First-principles data

Ag2SbTe3 (Immm, #71)
functional: r2SCAN+rVV10
wavelength at the reflectance minimum: 600 nm
R at the reflectance dip: 56 %

ScHCl (R-3m, #166)
functional: r2SCAN+rVV10
wavelength at the reflectance minimum: 520 nm
R at the reflectance dip: 31 %

Nb4Mo3Ir (Pmmm, #47)
functional: r2SCAN meta-GGA
wavelength at the reflectance minimum: 420 nm
R at the reflectance dip: 54 %

YbAuSn (Imm2, #44)
functional: r2SCAN meta-GGA
wavelength at the reflectance minimum: 600 nm
R at the reflectance dip: 52 %

V5Ru3 (Cmmm)
functional: r2SCAN meta-GGA
wavelength at the reflectance minimum: 610 nm
R at the reflectance dip: 59 %

LaNiBi2 (P4/nmm, #129)
functional: r2SCAN+rVV10
wavelength at the reflectance minimum: 460 nm
R at the reflectance dip: 39 %

AgPd3Te6 (R3)
functional: r2SCAN+rVV10
wavelength at the reflectance minimum: 740 nm
R at the reflectance dip: 63 %

Ti2PS (R3m, #160)
functional: r2SCAN meta-GGA
wavelength at the reflectance minimum: 440 nm
R at the reflectance dip: 33 %

Ru2PdGa3 (P4/mmm, #123)
functional: r2SCAN meta-GGA
wavelength at the reflectance minimum: 700 nm
R at the reflectance dip: 37 %

LaFeGeN (P4/nmm)
functional: r2SCAN meta-GGA
wavelength at the reflectance minimum: 510 nm
R at the reflectance dip: 31 %

Ho4Ir7Ge6 (Im-3m, #229)
functional: r2SCAN meta-GGA
wavelength at the reflectance minimum: 400 nm
R at the reflectance dip: 47 %

ScMg3Ag4 (P4/mmm, #123)
functional: r2SCAN meta-GGA
wavelength at the reflectance minimum: 560 nm
R at the reflectance dip: 63 %